Calculated properties

With DFT-PBE, we obtain for a freestanding sheet of tungsten disulfide (WS2) (on the lattice of WSe2) an E_vac − E_CBM of 4.57 eV.
Calculations on a freestanding sheet of ordered GaSe0.5S0.5 (+4.5% biaxial strain in its plane) with DFT-PBE (remark: doubtful) yield an E_vac − E_CBM of 4.58 eV.